In experiments on CdTe (F-43m), a = 6.48 Å (zincblende, 300 K) and the density is 5.85 g/cm³ (cubic). At the r²SCAN level, zinc-blende CdTe in F-43m shows a lattice constant a of 6.558 Å, a density of 5.652 g/cm³, a mean distance to the nearest neighbour of 2.840 Å, a shortest distance from Cd to its first shell of neighbours of 2.840 Å and a longest distance from Cd to its first shell of neighbours of 2.840 Å. At the r²SCAN level, NbPtAl2 in P4/mmm (+1.5% uniaxial strain along [001]) shows a mean transverse strain of -0.659 %.